tetragonal Cd₄Te₂SeS (I-42m) / DFT-HSE06 / computed E_g^dir 1.34 eV
cubic Ga₄GeS₄ (Pa-3) / DFT-HSE06 / computed E_g^dir 2.87 eV
Ba4Bi2O (I4mm) / DFT-HSE06 / computed E_g^dir 1.07 eV
trigonal InGeS₃ (P-31m) / DFT-HSE06 / computed E_g^dir 2.65 eV
triclinic Ge₄SeS₃ (P-1) / DFT-HSE06 / computed E_g^dir 1.69 eV / computed band-gap energy (incl. SOC) 1.64 eV
orthorhombic BaGe₂O₅ (Cmce) / DFT-HSE06 / computed E_g^dir 3.91 eV
Ga2VSe4 (P-3m1) / DFT-HSE06 / computed E_g^dir 1.17 eV
rhombohedral Sb₃AsTe₃ (R3m) / DFT-HSE06 / computed E_g^dir 0.08 eV
Magnéli phase V₄O₇ / DFT-HSE06 / computed E_g^dir 2.16 eV / D_calc 4.74 g/cc / ΔE vs. competing phases 3 meV atom⁻¹; vs experiment: band gap 0.15 eV
orthorhombic In₂TiO₅ (Pnma) / DFT-HSE06 / computed E_g^dir 3.71 eV
Zn2SnSe4 (I-42m) / DFT-r2SCAN / computed E_g^dir 1.48 eV
AgAl3As2Se2 (Fmm2) / DFT-r2SCAN / computed E_g^dir 1.17 eV
β-K₂SO₄ / DFT-HSE06 / computed E_g^dir 7.37 eV
triclinic BiZrO₄ (P-1) / DFT-HSE06 / computed E_g^dir 2.26 eV
monoclinic Ca₃La(CN₂)₂F₅ (Cm) / DFT-HSE06 / computed E_g^dir 5.63 eV / D_calc 3.66 g/cc / ΔE vs. competing phases 41 meV atom⁻¹
triclinic Li₅Fe₃Ti₂O₁₀ (P1) / DFT-HSE06 / computed E_g^dir 1.47 eV